DFT results

Crystal & System & Functional & Distance between the central Al and the leaving P [Å] \\
\hline
INT2 of the aqueous H2O2 oxidation of the Al-P bond in the Al(OH)2(H2O)-PH2 cluster model of AlP & 3 further explicit waters, etchant at 1 mol/L, multistep oxidation; at this point: with the bond whole and a new group other than water on the metal & B3LYP-D4/C-PCM & 2.659 \\